| Formula | Symmetry | Case | Functional | Conductivity mass with 10²⁰ electrons per cm³ at 900 K [mₑ] | Complexity factor with 10²⁰ electrons per cm³ at 900 K | Peak power factor with electrons at 900 K for 10 fs [μW/(cm K²)] | Peak power factor with electrons at 900 K for 10 fs along the best axis [μW/(cm K²)] | Ratio of the best axis's peak power factor with electrons at 900 K to the worst axis's at that doping | Conductivity mass with 10²⁰ holes per cm³ at 900 K [mₑ] |
|---|---|---|---|---|---|---|---|---|---|
| iron diboride (FeB2) | Pnma | temperature: 900, doping: 20 | DFT (r2SCAN) | 2.26 | 2.6 | 66.6 | 79.0 | 1.5 | 1.94 |